DFT results

HSE06 predicts that the oxygen–silicon complex (O_As–Si_As) in zinc blende GaAs (charge -1, spin 1/2, about C1 symmetry, nucleus: Ga with 4 As at 2.44 to 2.46 Å, 4.03 Å from the atom with the most spin) (remark: this charge is never the stable one) has a N↑ − N↓ in the atom's Voronoi cell of 0.026 electrons, a PAW-sphere s spin population of the atom of 0.009 electrons, a p contribution to the site's PAW-sphere spin magnetisation of 0.011 electrons and a Nd↑ − Nd↓ in the atom's PAW sphere of 0.003 electrons.
HSE06 gives silicon-site vanadium in zinc blende Si0.5Ge0.5 (space group F-43m, No. 216) (an ordered alloy, charge -1, spin 1, about Td symmetry, nucleus: Ge with 4 Si at 2.39 to 2.40 Å, 6.06 Å from the atom with the most spin, mean of 12 alike) a N↑ − N↓ in the atom's Voronoi cell of -0.005 electrons, a PAW-sphere s spin population of the atom of -0.001 electrons and a p contribution to the site's PAW-sphere spin magnetisation of -0.002 electrons.
PBEsol on HSE06 geometries predicts that Cl on O's site next to a vacancy of O in monoclinic ZrO2 (space group P21/c) (charge 0, spin 1/2, on the O site with 3 Zr at a mean 2.09 Å and the O site with 3 Zr at a mean 2.09 Å, about C1 symmetry, nucleus: Zr with 6 O at 2.03 to 2.32 Å and 1 Cl at 2.47 Å, 4.59 Å from the atom with the most spin) has a N↑ − N↓ in the atom's Voronoi cell of 0.008 electrons.
HSE06 predicts that an interstitial rhodium atom (Rh_i) in monoclinic HfO2 (space group P21/c, No. 14) (charge +2, spin 1/2, about Ci symmetry, nucleus: Hf with 7 O at 2.02 to 2.29 Å, 4.72 Å from the atom with the most spin, mean of 2 alike) has a N↑ − N↓ in the atom's Voronoi cell of 0.005 electrons, a p contribution to the site's PAW-sphere spin magnetisation of 0.001 electrons and a Nd↑ − Nd↓ in the atom's PAW sphere of 0.004 electrons.
HSE06 predicts that F on O's site next to P on Si's site in Si2N2O (space group Cmc21) (charge -1, spin 1/2, about C1 symmetry, nucleus: Si with 1 O at 1.64 Å and 3 N at 1.66 to 1.76 Å, 3.42 Å from the atom with the most spin, mean of 2 alike) (remark: this charge is never the stable one) has a N↑ − N↓ in the atom's Voronoi cell of 0.018 electrons, a PAW-sphere s spin population of the atom of 0.003 electrons, a p contribution to the site's PAW-sphere spin magnetisation of 0.007 electrons and a Nd↑ − Nd↓ in the atom's PAW sphere of 0.004 electrons.
HSE06 predicts that the vacancy–hydrogen complex (V_O–H_i) in ZrSiO4 (space group I41/amd, No. 141) (charge -2, spin 1/2, about C1 symmetry, nucleus: Si with 4 O at 1.59 to 1.64 Å, 3.23 Å from the atom with the most spin) has a N↑ − N↓ in the atom's Voronoi cell of 0.004 electrons, a PAW-sphere s spin population of the atom of 0.001 electrons, a p contribution to the site's PAW-sphere spin magnetisation of 0.002 electrons and a Nd↑ − Nd↓ in the atom's PAW sphere of 0.001 electrons.
PBEsol on HSE06 geometries gives a substitutional tantalum atom (Ta_Ge) in diamond-cubic Ge (at the measured lattice, charge -1, spin 1, about Td symmetry, nucleus: Ge with 4 Ge at 2.44 to 2.45 Å, 4.03 Å from the atom with the most spin, mean of 12 alike) a N↑ − N↓ in the atom's Voronoi cell of 0.018 electrons.
HSE06 predicts that the fluorine–titanium complex (F_O–Ti_Ga) in β-Ga2O3 (charge +1, spin 1/2, on the O site with 3 Ga at a mean 1.91 Å and the Ga site with 6 O at a mean 2.00 Å, about C1 symmetry, nucleus: Ti with 5 O at 1.95 to 2.14 Å and 1 F at 2.14 Å, part of the defect and with the most spin) has a N↑ − N↓ in the atom's Voronoi cell of 0.908 electrons, a PAW-sphere s spin population of the atom of 0.006 electrons, a p contribution to the site's PAW-sphere spin magnetisation of 0.006 electrons and a Nd↑ − Nd↓ in the atom's PAW sphere of 0.880 electrons.
HSE06 predicts that the zinc–sodium complex (Zn_Si–Na_i) in diamond cubic Si (charge 0, spin 1/2, about Cs symmetry, nucleus: Si with 4 Si at 2.33 to 2.35 Å, 3.86 Å from the atom with the most spin) (remark: probably depends on the cell's size) has a N↑ − N↓ in the atom's Voronoi cell of 0.027 electrons, a PAW-sphere s spin population of the atom of 0.001 electrons, a p contribution to the site's PAW-sphere spin magnetisation of 0.012 electrons and a Nd↑ − Nd↓ in the atom's PAW sphere of 0.001 electrons.
DD-PBE0 on HSE06 geometries gives the phosphorus–sulfur complex (P_Si–S_O) in quartz (SiO2) (space group P3221, No. 154) (charge 0, spin 1/2, about C1 symmetry, nucleus: P with 3 O at 1.59 to 1.63 Å and 1 S at 2.23 Å, part of the defect and with the most spin) (remark: this charge is never the stable one) a N↑ − N↓ in the atom's Voronoi cell of 0.404 electrons.
PBEsol on HSE06 geometries gives Cl on C's site next to interstitial F in 4H-SiC (space group P63mc) (4H polytype, charge +1, spin 1/2, on the hexagonal site of C, about C1 symmetry, nucleus: Si with 4 C at 1.88 to 1.90 Å and 1 Si at 2.63 Å, 2.63 Å from the atom with the most spin) a N↑ − N↓ in the atom's Voronoi cell of 0.045 electrons.
r2SCAN on HSE06 geometries predicts that the silicon–strontium complex (Si_La–Sr_La) in hexagonal La2O3 (space group P-3m1, No. 164) (charge +1, spin 1/2, about C1 symmetry, nucleus: Si with 4 O at 1.65 to 1.67 Å, part of the defect, 3.4 Å from the atom with the most spin) (remark: a lower, rearranged state exists) has a N↑ − N↓ in the atom's Voronoi cell of 0.000 electrons.
PBEsol on HSE06 geometries gives titanium-site manganese (Mn_Ti) in tetragonal SrTiO3 (space group I4/mcm, No. 140) (charge 0, spin 3/2, about C1 symmetry, nucleus: Mn with 6 O at 1.86 to 1.96 Å, part of the defect and with the most spin) (remark: some of the distortion may be the host's own; its structure isn't quite that of the measured centre) a N↑ − N↓ in the atom's Voronoi cell of 2.583 electrons.
r2SCAN on HSE06 geometries predicts that the silicon–vacancy complex (Si_Ga–V_Ga) in cubic GaP (charge 0, spin 1, about Cs symmetry, nucleus: P with 1 Si at 2.23 Å and 2 Ga at 2.38 Å, 3.69 Å from the atom with the most spin) has a N↑ − N↓ in the atom's Voronoi cell of 0.070 electrons.
DD-PBE0 on HSE06 geometries predicts that Co on Sn's site in rutile SnO2 (space group P42/mnm) (charge +1, spin 1, about C2v symmetry, nucleus: Sn with 6 O at 2.06 to 2.09 Å, 3.15 Å from the atom with the most spin, mean of 2 alike) (remark: the ground state is unsure) has a N↑ − N↓ in the atom's Voronoi cell of -0.002 electrons.
HSE06 gives Si on Y's site next to a vacancy of O in cubic Y2O3 (space group Ia-3) (charge 0, spin 1/2, on the Y site with 6 O at a mean 2.28 Å, about C1 symmetry, nucleus: Y with 5 O at 2.21 to 2.32 Å, 3.22 Å from the atom with the most spin) (remark: this charge is never the stable one) a N↑ − N↓ in the atom's Voronoi cell of 0.070 electrons, a p contribution to the site's PAW-sphere spin magnetisation of 0.008 electrons, a Nd↑ − Nd↓ in the atom's PAW sphere of 0.033 electrons and a f-projected spin magnetization within the atom's PAW sphere of 0.003 electrons.
DD-PBE0 on HSE06 geometries gives the selenium–vacancy complex (Se_P–V_In) in zinc blende InP (space group F-43m, No. 216) (charge -1, spin 1/2, about Cs symmetry, nucleus: In with 4 P at 2.54 to 2.57 Å, 2.55 Å from the atom with the most spin, mean of 2 alike) a N↑ − N↓ in the atom's Voronoi cell of 0.005 electrons.
r2SCAN on HSE06 geometries predicts that the silver–lithium complex (Ag_Zn–Li_Zn) in wurtzite ZnO (charge -1, spin 1/2, about Cs symmetry, nucleus: O with 3 Zn at 1.94 to 1.95 Å and 1 Ag at 2.31 Å, 2.31 Å from the atom with the most spin, mean of 2 alike) has a N↑ − N↓ in the atom's Voronoi cell of 0.084 electrons.
r2SCAN on HSE06 geometries predicts that the nitrogen–titanium complex (N_O–Ti_Hf) in zircon-type HfSiO4 (charge 0, spin 1/2, about Cs symmetry, nucleus: Ti with 7 O at 2.01 to 2.27 Å and 1 N at 2.06 Å, part of the defect, 2.06 Å from the atom with the most spin) has a N↑ − N↓ in the atom's Voronoi cell of -0.025 electrons.
DD-PBE0 on HSE06 geometries predicts that Ca on Al's site next to a vacancy of N in wurtzite AlN (space group P63mc) (charge -1, spin 1/2, about C1 symmetry, nucleus: Al with 3 N at 1.88 to 1.94 Å, 3.17 Å from the atom with the most spin) has a N↑ − N↓ in the atom's Voronoi cell of 0.127 electrons.
DD-PBE0 on HSE06 geometries predicts that the aluminum–fluorine complex (Al_Hf–F_O) in ordered Hf0.5Zr0.5O2 (space group Pc, No. 7) (polar orthorhombic phase, Hf and Zr in alternate (001) planes, charge -1, spin 1/2, on the O site with 2 Hf and 1 Zr at a mean 2.11 Å, about C1 symmetry, nucleus: Hf with 7 O at 2.06 to 2.33 Å, 3.26 Å from the atom with the most spin) has a N↑ − N↓ in the atom's Voronoi cell of 0.078 electrons.
r2SCAN on HSE06 geometries predicts that the carbon–vacancy complex (C_B–V_B) in BN (space group F-43m, No. 216) (charge +1, spin 3/2, about Cs symmetry, nucleus: C with 4 N at 1.45 to 1.52 Å, part of the defect, 4.08 Å from the atom with the most spin) has a N↑ − N↓ in the atom's Voronoi cell of -0.007 electrons.
DD-PBE0 on HSE06 geometries gives the aluminum–molybdenum complex (Al_In–Mo_In) in bixbyite In2O3 (space group Ia-3, No. 206) (charge +2, spin 1/2, on the In site with 6 O at a mean 2.18 Å and the In site with 6 O at a mean 2.19 Å, about C1 symmetry, nucleus: Mo with 6 O at 1.81 to 2.24 Å, part of the defect and with the most spin) a N↑ − N↓ in the atom's Voronoi cell of 0.819 electrons.
r2SCAN on HSE06 geometries predicts that the lithium–scandium complex (Li_Mg–Sc_Mg) in rock salt MgO (charge +1, spin 1/2, about Cs symmetry, nucleus: Sc with 6 O at 2.06 to 2.13 Å, part of the defect, 3.6 Å from the atom with the most spin) (remark: HSE06, which gave the structure, may spread the hole too far) has a N↑ − N↓ in the atom's Voronoi cell of -0.001 electrons.